According to r2SCAN+rVV10, La5InTe4 (space group I4/m, no. 87) has a V/N of 34.2 A^3/atom.

At the r2SCAN level, the (20-21) facet of GaTi4N3 (space group P63/mmc, no. 194) shows a γ_surf of 2.28 J/m^2.

At the r2SCAN level, the (1 0 0) facet of Zr3Ru4In (space group Im-3m, no. 229) shows a γ_surf of 2.43 J/m^2.

At the RPBE level, the (1 0 0) facet of Ag2CdSnSe2S2 (space group C2, no. 5) (remark: relaxed again to a volume 10% larger than its try's) shows a H adsorption energy (RPBE) of 0.74 eV.

At the the RPA on parting layers (on PBEsol's orbitals, with r2SCAN+rVV10's spacing and relaxation) level, BaSn2O2(OH)2 (space group P21/m) shows a RPA exfoliation energy of 24.5 meV Å⁻².

According to r2SCAN, the (0 0 1) facet of CdIn2SnN4 (space group I-42m, no. 121) has a γ_surf of 1.70 J/m^2.

According to r2SCAN, Sc7Ir2Te2 (space group Imm2, no. 44) has a ΔH_f of -0.98 eV per atom.

At the r2SCAN level, La3Cu4Sn4 (space group Immm, no. 71) shows a ΔH_f of -0.58 eV per atom.